First-principles data

When CoRh [P4/nmm] (2 + 2 superlattice) is calculated with PBE, the E_f is 0.06 eV atom⁻¹.

When Nb4CNO2 [R-3m] (1/1 SL) is calculated with PBEsol, the E_f is -1.35 eV atom⁻¹.

When SnPbSi4Ge6 [Pmm2] (1/1 SL) is calculated with LDA, the E_f is 0.08 eV atom⁻¹.

When Hf2SnSiO8 [P-1] (1/1 SL) is calculated with SevenNet-l3i5+D3(BJ) (machine-learned potential), the E_f is -2.82 eV atom⁻¹.

We ran LDA on NbWSSe3 [Pmm2] (remark: doubtful: it includes the strain energy of another functional's geometry) and found that its E_f is -0.84 eV atom⁻¹.

We ran PET-OMat-S (machine-learned potential) on ZnCdSeTe [P3m1] (1/1 SL) and found that its E_f is -0.56 eV atom⁻¹.

We ran PET-MAD-S 1.6 (machine-learned potential) on Cd3ZnS2TeSe [Pm] (2/2 SL) and found that its E_f is -0.72 eV atom⁻¹.

When Cu4CoNiSn2 [Amm2] (1 + 1 superlattice) is calculated with LDA, the E_f is 0.04 eV atom⁻¹.

We ran optB86b-vdW on In3GaSe2S2 [P3m1] (remark: doubtful: it includes the strain energy of another functional's geometry) and found that its E_f is -0.55 eV atom⁻¹.

When Ta4CN2 [I-4m2] is calculated with rSCAN (remark: doubtful: it includes the strain energy of another functional's geometry), the E_f is -0.95 eV atom⁻¹.

When CoPtNi2 [P2/m] is calculated with PET-OMat-S (machine-learned potential), the E_f is -0.03 eV atom⁻¹.

When Cd3HgSe2Te2 [P3m1] is calculated with PET-MAD-S 1.6 (machine-learned potential), the E_f is -0.55 eV atom⁻¹.

When Mg6O4SeS [P-3m1] (1 + 1 superlattice) is calculated with PBEsol, the E_f is -2.06 eV atom⁻¹.

We ran PBE on HfSn3S8 [R-3m] (remark: doubtful: it includes the strain energy of another functional's geometry) and found that its E_f is -0.64 eV atom⁻¹.

We ran WC on Zn2PI [R3m] (remark: doubtful: it includes the strain energy of another functional's geometry) and found that its E_f is -0.24 eV atom⁻¹.

We ran PBE on ordered NbMo1.5W1.5 [R-3m] (1/1 SL) (remark: doubtful: it includes the strain energy of another functional's geometry) and found that its E_f is -0.07 eV atom⁻¹.

When OsAsP [P2/m] (1/1 SL) is calculated with PET-OMat-S (machine-learned potential), the E_f is -0.32 eV atom⁻¹.

When Ti4Al2BiSb [Pmmm] (1 + 1 superlattice) is calculated with SCAN (remark: doubtful: it includes the strain energy of another functional's geometry), the E_f is -0.27 eV atom⁻¹.

We ran LDA on Cs2CdPbF6 [Fm-3m] (1/1 SL) and found that its E_f is -2.61 eV atom⁻¹.

When NiFe [P-6m2] is calculated with PW91, the E_f is 0.01 eV atom⁻¹.

We ran PBE+D3(BJ) on VMoSSeTe2 [P3m1] (1/1 SL) and found that its E_f is -0.54 eV atom⁻¹.

When Zr2GeSiO8 [I-4] is calculated with PBEsol (remark: doubtful: it includes the strain energy of another functional's geometry), the E_f is -2.93 eV atom⁻¹.

When Li2GaSb [Fm-3m] is calculated with PET-OMat-S (machine-learned potential), the E_f is -0.41 eV atom⁻¹.

We ran PBE on Ni2BC [Pbcm] (2/2 SL) (remark: doubtful: it includes the strain energy of another functional's geometry) and found that its E_f is 0.23 eV atom⁻¹.